DFT results

## NbN-gated GaN with a 12-monolayer nitride barrier (layer sequence 9×Al, 1×In, 2×Al) and In in channel monolayer 3 at strain ε = −2%
PBEsol results
remark: planes in order from the GaN
sheet carrier concentration: 13.2 10¹²/cm²
min. buckling of a nitride atomic layer: 0.59 Å
depth of the electron gas: 5.77 Å
subband spacing: 1.12 eV

## NbC on 14 monolayers of aluminum nitride on GaN at a strain of −2% with indium in channel monolayer 4
LDA results
remark: planes in order from the GaN
sheet carrier concentration: 25.3 10¹²/cm²
average potential barrier height: 2.23 eV
min. buckling of a nitride atomic layer: 0.58 Å
depth of the electron gas: 7.69 Å
subband spacing: 1.15 eV

## TiN/(AlN)_7/GaN (ε = −1%, In in channel layer no. 3)
PBE results
remark: planes in order from the GaN
sheet carrier concentration: 13.5 10¹²/cm²
average potential barrier height: 1.87 eV
min. buckling of a nitride atomic layer: 0.59 Å
depth of the electron gas: 5.95 Å
subband spacing: 1.01 eV